| compound | symmetry | system | theory | remark | result |
|---|---|---|---|---|---|
| monoclinic Ag2CdGeSeTe3 | Cm | (010) slab, 8.8 Å thick film | HSE06 | - | mean NN distance 2.592 Å; separation of the film's two opposite outermost atomic planes 8.875 Å; min. internuclear distance 2.485 Å |
| monoclinic Ru5Pt7 | Cm | neutral Pt monovacancy (VPt) (site 1 of 7), calculated in a cell of 36 atoms | r²SCAN | - | average displacement of first-nearest-neighbor atoms away from the defect site -0.053 Å; greatest distance moved by any host atom 0.124 Å |
| tetragonal ZrRh2Cu | P4/mmm | - | optPBE-vdW | - | DOS within ~0.4 eV of EF 0.808 states/eV per atom |
| orthorhombic Zr2TiGeO8 | Imm2 | - | HSE06 | - | calculated width of the largest electronic gap close to EF 3.761 eV; calculated E_gap (HOMO-LUMO) 3.761 eV |
| tetragonal RbK2ReO4 | I-4 | - | PBEsol | doubtful | harmonic mean of the directional hole effective masses 4.942 m_e |
| tetragonal AuAsO4 | I-4 | (100) slab, 6.0 Å thick film | PBEsol+D3(BJ) | - | calculated minimum direct band gap 1.588 eV |
| SrSnS2 | Pmn21 | (100) surface, 10.4 Å film | WC | doubtful | E_vac − E_CBM 3.1 eV |
| Si7Ge3Sn4 | P1 | neutral Si vacancy (site 7 of 7), 28-atom cell, from the pure elements | r²SCAN | doubtful: a label or description may not fit the structure that was computed | formation energy E_f 0.9 eV |